{"compound": "initially bare amorphous InGaZnO4, then modified (added HBr: 1.7 per nm²)", "system": "recoil ejection of Br from the surface, kick along the outward normal to the Br atom, which has 1 Br-Ga bond to the surface and lies 0.52 Å below the highest atom, 1.16 nm² cell at 0 K, one trajectory after a recoil of 4.917 eV", "method": "r2SCAN molecular dynamics", "remark": "a learned potential made the glass", "force pulling the Br back (at 16.3 fs) [eV/Å]": 2.09, "force pulling the Br back (at 32.8 fs) [eV/Å]": 1.99, "force pulling the Br back (at 52.3 fs) [eV/Å]": 1.65, "force pulling the Br back (at 76.3 fs) [eV/Å]": 1.28, "force pulling the Br back (at 104.8 fs) [eV/Å]": 0.71, "force pulling the Br back (at 139.3 fs) [eV/Å]": 0.37}